formula & space group & case & theory & result \\
\hline
Ti$_3$MoSi$_4$ & Pm, monoclinic & +1% uniaxial strain parallel to [010] & GGA-PBE & maximum first-shell Mo–neighbour separation r$_{max}$ 2.698 Å; mean ε$_{trans}$ -0.339 % \\
TaNbMo2Al12 & Pmmm & -1.2% uniaxial strain along [100] & r²SCAN & maximum first-shell Mo–neighbour separation r$_{max}$ 2.889 Å; mean ε$_{trans}$ 0.406 % \\
HfMoO5 & C2/m & -2.4% uniaxial strain along [100] & GGA-PBEsol & maximum first-shell Mo–neighbour separation r$_{max}$ 2.017 Å; mean ε$_{trans}$ 1.747 % \\
WMo$_3$S$_6$Se$_2$ & Cm, monoclinic & external pressure of 1.5 GPa & r2SCAN+D3(BJ) & maximum first-shell Mo–neighbour separation r$_{max}$ 2.517 Å; volume change -2.862 % \\
ordered MoSe$_{1.25}$Te$_{0.75}$ & Pm, monoclinic & -0.5% biaxial strain parallel to (001) & PBE+D3(BJ) & maximum first-shell Mo–neighbour separation r$_{max}$ 2.708 Å; ε$_{zz}$ (z normal to the (001) plane) 0.238 % \\
ordered W$_{0.5}$Mo$_{0.5}$ & Cmmm, orthorhombic & +1.6% uniaxial strain parallel to [001] & GGA-PBE & maximum first-shell Mo–neighbour separation r$_{max}$ 2.772 Å; mean ε$_{trans}$ -0.483 % \\
TaMo$_2$ & Fmmm, orthorhombic & +0.75% biaxial strain parallel to (001) & GGA-PBE & maximum first-shell Mo–neighbour separation r$_{max}$ 3.239 Å; ε$_{zz}$ (z normal to the (001) plane) -0.702 % \\
Mo3WS8 & Imm2 & +1% biaxial strain in the (010) plane & PBE+D3(BJ) & maximum first-shell Mo–neighbour separation r$_{max}$ 2.414 Å; ε$_{zz}$ (z normal to the (010) plane) -0.325 % \\
W$_4$Mo$_3$ & Fmmm, orthorhombic & +0.5% biaxial strain parallel to (001) & GGA-PBEsol & maximum first-shell Mo–neighbour separation r$_{max}$ 2.742 Å; ε$_{zz}$ (z normal to the (001) plane) -0.419 % \\
ordered W$_{0.25}$Mo$_{0.75}$O$_3$ & Pm, monoclinic & +2.4% biaxial strain parallel to (001) & rVV10 & maximum first-shell Mo–neighbour separation r$_{max}$ 2.262 Å; ε$_{zz}$ (z normal to the (001) plane) -3.361 % \\
ordered W$_{0.75}$Mo$_{0.25}$Se$_2$ & Pmm2, orthorhombic & -1.6% uniaxial strain parallel to [100] & rev-vdW-DF2 & maximum first-shell Mo–neighbour separation r$_{max}$ 2.549 Å; mean ε$_{trans}$ 0.297 % \\
W$_2$MoSi$_6$ & C222, orthorhombic & - & r²SCAN & maximum first-shell Mo–neighbour separation r$_{max}$ 2.677 Å \\